DFT results

compound  space group  functional  result
PrAgPb  P63mc  DFT-r2SCAN  bulk modulus 66 GPa
Cu2O3  R-3c  DFT-r2SCAN  distance to the next valence band of its spin 0.00 eV
Ba2La2MgO12Ti3  P-3  r2SCAN shifted to the HSE06 gap  refractive index at long wavelengths 2.22; electronic permittivity 4.91; refractive index at 589 nm 2.29; birefringence at long wavelengths 0.014; birefringence at 589 nm 0.013; Abbe number 21
F6MoPbRb  Imma  r2SCAN+U  field gradient Vzz (Mo) 10.6 ×10²¹ V/m²; field gradient's asymmetry (Mo) 0.08; quadrupole coupling size (Mo) 5.65 MHz; highest NQR line (Mo) 1.69 MHz
As2Pd2Pr  I4/mmm  DFT-r2SCAN  reflectance (450 nm) 44 %; reflectance (550 nm) 47 %; reflectance (633 nm) 52 %; reflectance (650 nm) 52 %
In2Sn4Sr3  C2/m  DFT-r2SCAN  absorption of a small sphere in water (400 to 700 nm) 12 μm²/μm³; absorption of a small sphere in water (700 to 1350 nm) 6.3 μm²/μm³
Hf4AuZn  P4/mmm  DFT-r2SCAN  reflectance (450 nm) 55 %; reflectance (550 nm) 50 %; reflectance (633 nm) 54 %; reflectance (650 nm) 54 %
AgAl4Ca2Ga3  P-4m2  DFT-r2SCAN  bulk modulus 67 GPa
TiTaTe4  C2/m  r2SCAN+rVV10  nearest neighbours (Ti–Te) 2.77 Å; nearest neighbours (Ta–Te) 2.78 Å
HfPt4Sb4Ti2  I-42m  DFT-r2SCAN  volume 22 Å³/atom
B2CuHf2  Cmmm  DFT-r2SCAN  mean Bader charge (Hf) 1.59 e; mean Bader charge (Cu) -0.93 e; mean Bader charge (B) -1.12 e
F6MgSrTl2  C2/m  r2SCAN+SOC  valence spin splitting 0.00 meV; valence spin splitting coefficient α 0.00 eV Å; conduction spin splitting 0.00 meV; conduction spin splitting coefficient α 0.00 eV Å